At the r2SCAN level, DyHfN2 (space group R-3m) shows a bulk modulus of 228 GPa.

At the r2SCAN+rVV10 level, Ti7Zr5O24 (space group Pc) shows a bulk modulus of 193 GPa.

According to r2SCAN+U+rVV10, Sn2MnO6 (space group P42/mnm) has a bulk modulus of 222 GPa.

At the r2SCAN level, VZrGe (space group I4/mmm) shows a bulk modulus of 132 GPa.

According to r2SCAN, Ga2Au2Sb (space group P-3m1) has a bulk modulus of 79 GPa.

At the r2SCAN level, MnFeB2 (space group Amm2) shows a bulk modulus of 240 GPa.

According to r2SCAN+rVV10, VCs4Cl6 (space group R-3c) has a bulk modulus of 18 GPa.

At the r2SCAN level, Mg3Pd3Au2 (space group Pmmm) shows a bulk modulus of 119 GPa.

According to r2SCAN, Al2Pt2Y (space group I4/mmm) has a bulk modulus of 136 GPa.

At the r2SCAN level, GaCa3N3 (space group P63/m) shows a bulk modulus of 87 GPa.

At the r2SCAN level, Mn5Pd10In4Sb (space group R-3m) shows a bulk modulus of 136 GPa.

At the r2SCAN level, SnIn2Y (space group P4/mmm) shows a bulk modulus of 62 GPa.